First-principles data

HSE06-D3(BJ)//r2SCAN+rVV10 predicts that the etch step (*Si)Si(OH)3 + H2O(g) → *SiH + Si(OH)4(g) (H2O breaking the last Si-Si back bond) on Si(111), with one H on each top Si atom (1.15 nm² cell) (remark: r2SCAN+rVV10 missed its lab check on barriers; the reference surface relaxed to a lower form) has a reaction barrier with respect to the adsorbed reactant of 1.36 eV, a transition-state energy vs. reactants at infinite separation of 0.90 eV and a barrier for the reverse step, starting from the adsorbed products of 1.84 eV.
ωB97M-V//r2SCAN+rVV10 predicts that the reaction O-H* + SiMe3Cl → O-SiMe2Cl* + CH4 (first ligand exchange) on hydroxylated (101) surface of α-cristobalite SiO2, 4.9 OH nm⁻², all single silanols (in-plane supercell area 1.63 nm²) (remark: r2SCAN+rVV10 missed its lab check on barriers; a lower path may exist; other bonds change too) has an activation energy with respect to the adsorbed reactant of 2.00 eV, a saddle-point energy relative to the separated reactants of 1.45 eV, a ΔE‡_rev (adsorbed products) of 3.09 eV and a max(Ej − Ei) over all states i and later states j of the reaction path, including the desorbed state of 2.00 eV.
ωB97M-V//r2SCAN+rVV10 predicts that the reaction toluidine → C7H8N* + H* (by N-H scission, opening one of the surface's Si-N bonds; toluidine = p-toluidine) on NH2/NH-terminated amorphous Si3N4 (4.3 NH2/nm², 4.3 NH/nm²) (in-plane cell area 1.16 nm²) (remark: r2SCAN+rVV10 missed its lab check on barriers; its edge-sharing tetrahedra may be unusually reactive; one patch of a glass that a learned potential made; the slab has a lower form) has an energy barrier with respect to the adsorbed state of 1.61 eV and an ETS − E(separated reactants) of 0.66 eV.
rev-vdW-DF2//r2SCAN+rVV10 gives the reaction OH* + aniline → NHPh* + H2O on Si0.5Ge0.5(100), with OH on each dimer's Si and H on its Ge, on alternate sides of the row (in-plane cell area 1.22 nm²) (remark: r2SCAN+rVV10 missed its lab check on barriers; one random arrangement of the alloy) an energy barrier with respect to the adsorbed state of 1.44 eV and an ETS − E(separated reactants) of 0.71 eV.
rev-vdW-DF2//r2SCAN+rVV10 predicts that the etch step COF2(g) → COF (on 1 O and 1 Ti) + F (on 1 Ti) (COF2 breaking its C-F bond) on bare anatase TiO2(101) (1.16 nm² cell) (remark: not checked against measurements; the path starts from an adduct; the saddle covers only a later part of the step) has a reaction barrier measured from the adsorbed initial state of 0.29 eV, a relative TS energy (separated reactants = 0) of -0.23 eV and an overall activation energy (maximum energy increase from any state to any subsequent state) of 0.29 eV.